Calculated properties

* ordered Hf0.5Ti0.5S2 [No. 82]: GGA-PBEsol density 3.770 g/cm³, mean nearest-neighbour (NN) spacing 2.278 angstrom, c 10.18 angstrom, mean distance d_avg of the 4 nearest atoms from the Hf site 2.383 angstrom
* ScMo2AlIn3 [No. 65], Cmmm ordered phase, 50% dissimilar pairs: r²SCAN density 7.543 g/cm³, mean nearest-neighbour (NN) spacing 2.801 angstrom, lattice parameter a 5.531 angstrom, unit-cell parameter b 9.723 angstrom, c 9.960 angstrom
* Cs3SO4Cl [No. 215]: HSE density 3.419 g/cm³, mean nearest-neighbour (NN) spacing 2.237 angstrom, lattice parameter a 6.362 angstrom, mean distance d_avg of the 6 nearest atoms from the Cl site 3.181 angstrom
* Ga2Al2NAs3 [No. 8]: r²SCAN density 4.700 g/cm³, mean nearest-neighbour (NN) spacing 2.189 angstrom, lattice parameter a 12.55 angstrom, unit-cell parameter b 3.775 angstrom, c 6.558 angstrom, lattice angle β of the conventional cell 100.7 °